Simulation summary

ordered Ge<sub>0.3</sub>Si<sub>0.7</sub> in Cm, No. 8
functional: Tersoff (force field)
average volume per atom: 21 Å³/atom

zinc-blende GaSb in F-43m
functional: PET-MAD-S 1.6 (machine-learned potential)
calculated Vickers hardness (empirical relation): 4.338 GPa
aggregate compressional wave velocity V<sub>P</sub>: 3.976 km/s
isotropic aggregate V<sub>S</sub>: 2.286 km/s
Debye temperature (elastic): 246.3 K
experimental value: microindentation hardness = 469 kgf/mm², or 4.6 GPa, longitudinal speed of sound = 4.3 km/s, transverse speed of sound = 2.52 km/s, Debye temperature = 267 K (sphalerite, 298 K)

CaLa<sub>2</sub>HfZn<sub>4</sub> in R-3m, No. 166
functional: GGA-PBE
average volume per atom: 24 Å³/atom

InSb3S6, sheet
functional: HSE06@PBE
theoretical smallest direct gap: 1.695 eV

ordered HgS<sub>0.5</sub>Se<sub>0.5</sub> in P3m1, No. 156, (0001) biaxial strain, ε = -1.5%
functional: Stillinger-Weber (force field)
average volume per atom: 26 Å³/atom

TiSi<sub>3</sub>C<sub>4</sub> in P-4m2, No. 115
functional: GGA-PBEsol
compression modulus: 204 GPa

CuSnTeSe in R3m, No. 160
functional: GGA-PBE
enthalpy of formation: -0.2 eV atom⁻¹

antiperovskite Cr<sub>3</sub>PtN
functional: GGA-PBE
net spin moment: 0.3 μ_B/atom

HfWO<sub>4</sub> in P4/mmm, No. 123, uniaxial strain ∥ [001]: -0.75%
functional: GGA-PBEsol
average DOS within approximately ±0.2 eV of the Fermi level: 0.648 states/eV per atom
strain energy: 0.962 meV per atom
uniaxial stress (tension positive): -3.933 GPa

InAgTe2 in P-421m, +3% biaxial strain in the (100) plane
functional: GGA-PBE
strain energy: 6.688 meV per atom
avg. in-plane stress (+ = tension): 1.139 GPa

HfZr3O8 in C2/m
functional: CHGNet 0.3.0 (machine-learned potential)
average volume per atom: 13 Å³/atom

ScPb<sub>2</sub>NbO<sub>6</sub> in Amm2, No. 38, (100) biaxial strain, ε = +2%
functional: GGA-PBE
cell length a: 8.002 Å
b: 6.007 Å
unit-cell edge length c: 6.144 Å
ρ: 7.289 g/cc
mean nearest-neighbor separation: 2.042 Å
min. Pb–1NN distance: 2.392 Å